Calculated properties

Ba2Cd2P2O [I4/mmm]; MACE-MPA-0 (machine-learned potential); lowest optical phonon at the zone centre (negative if imaginary): -36.14 cm⁻¹
KInSe [Cmcm]; HSE06; lowest optical phonon at the zone centre (negative if imaginary): 53.97 cm⁻¹
Ru2CuPtO8 [Immm]; PBEsol; lowest optical phonon at the zone centre (negative if imaginary): 63.98 cm⁻¹
HfSSe [P-3m1]; optB88-vdW; lowest optical phonon at the zone centre (negative if imaginary): 28.39 cm⁻¹
CsRbK2Au2Sb2 [Pm], (001) biaxial strain, ε = -1%; PBEsol; lowest optical phonon at the zone centre (negative if imaginary): 27.56 cm⁻¹
Ba5OSe4 [Immm]; MACE-MPA-0 (machine-learned potential); lowest optical phonon at the zone centre (negative if imaginary): -116.9 cm⁻¹
Cu2HgGeS2Te2 [Fmm2]; r2SCAN; lowest optical phonon at the zone centre (negative if imaginary): 18.11 cm⁻¹
CMo2 [P-3m1], (10-10) biaxial strain, ε = +1.5%; PET-OMAD-S (machine-learned potential); lowest optical phonon at the zone centre (negative if imaginary): 156.8 cm⁻¹
Ba2Ca2Sb2O [I4/mmm]; r2SCAN; lowest optical phonon at the zone centre (negative if imaginary): 61.60 cm⁻¹; mean lattice thermal conductivity at 300 K: 3.039 W/(m K); lattice thermal conductivity across the c axis at 300 K: 3.832 W/(m K); mean lattice thermal conductivity at 300 K with a single isotope of each element: 3.058 W/(m K)
ilmenite-type MnNiO3, (0001) biaxial strain, ε = -2%; r2SCAN; lowest optical phonon at the zone centre (negative if imaginary): 200.6 cm⁻¹
Ba4CaTe5 [I4/mmm]; HSE06; lowest optical phonon at the zone centre (negative if imaginary): 26.74 cm⁻¹
BaLaRuO4 [I4mm]; r2SCAN; lowest optical phonon at the zone centre (negative if imaginary): 79.37 cm⁻¹
CaSbO2Cl [P21/m], (001) biaxial strain, ε = -1%; PBEsol; lowest optical phonon at the zone centre (negative if imaginary): 88.81 cm⁻¹; mean electronic relative permittivity: 4.072; long-wavelength refractive index (mean over directions): 2.018
Ga3AlAs2Sb2 [R3m]; GAM; lowest optical phonon at the zone centre (negative if imaginary): 44.18 cm⁻¹
AgGaP2Se5S [P1]; SevenNet-0+D3(BJ) (machine-learned potential); lowest optical phonon at the zone centre (negative if imaginary): 25.93 cm⁻¹
In3GaAs4 [P-4m2]; LDA; lowest optical phonon at the zone centre (negative if imaginary): 47.12 cm⁻¹
Sn3Te4 [R-3m]; rVV10; lowest optical phonon at the zone centre (negative if imaginary): 22.32 cm⁻¹
Ga2BiAsO8 [Cmmm]; r2SCAN; lowest optical phonon at the zone centre (negative if imaginary): 106.4 cm⁻¹
Ga2Al2N3P [Cmm2]; MACE-MPA-0 (machine-learned potential); lowest optical phonon at the zone centre (negative if imaginary): 130.6 cm⁻¹
MgAg2SiTe4 [I-42m]; PBEsol; lowest optical phonon at the zone centre (negative if imaginary): 29.50 cm⁻¹
GaAlBN3 [Imm2]; MACE-MPA-0 (machine-learned potential); lowest optical phonon at the zone centre (negative if imaginary): 192.0 cm⁻¹
BiPO4 (bismuth phosphate) [Cmcm]; PBEsol; lowest optical phonon at the zone centre (negative if imaginary): 11.95 cm⁻¹; mean electronic relative permittivity: 4.314; long-wavelength refractive index (mean over directions): 2.077
CaMgVI6 [P312]; HSE06+D3; lowest optical phonon at the zone centre (negative if imaginary): 45.51 cm⁻¹
B3N2P [Imm2], +2.4% biaxial strain in the (100) plane; MACE-MPA-0 (machine-learned potential) (remark: doubtful: it relaxed to a cell whose proportions differ from the given one's by over 8%); lowest optical phonon at the zone centre (negative if imaginary): 293.5 cm⁻¹